With SevenNet-0 (machine-learned potential), we obtain for monoclinic NbMoCN (C2) (biaxially strained by -3% in the (001) plane, cell otherwise fixed) a strain-induced change in total energy of 45.00 meV/atom and an average in-plane stress (tensile positive) of -23.65 GPa.
With GGA-PBEsol, we obtain for anatase titania (biaxially strained by +3% in the (001) plane, cell otherwise fixed) a strain-induced change in total energy of 29.38 meV/atom and an average in-plane stress (tensile positive) of 12.78 GPa.